First-principles data

When CuZn2InSe4 (I-42m) (at 1 GPa) is calculated with DFT (PBE), the (V − V0)/V0 is -1.733 %. We ran PBE0@PBE on Cd2ZnSSe2 (Imm2) and found that its calculated lowest direct bandgap is 2.222 eV. Measurements on SrTiO3 (Pm-3m) find a bulk modulus of 172.03 GPa (perovskite, cubic, 298 K, isothermal, from single-crystal elastic constants, ultrasonic pulse). We ran DFT (PBE) on cubic perovskite strontium titanium trioxide and found that its B0 is 169 GPa. When GaPb2 (I4/mmm) is calculated with SCAN (remark: doubtful), the N(E) within ~0.2 eV of EF is 0.401 states/eV per atom and the mean Fermi velocity ⟨vF⟩ is 13.25 10⁵ m/s.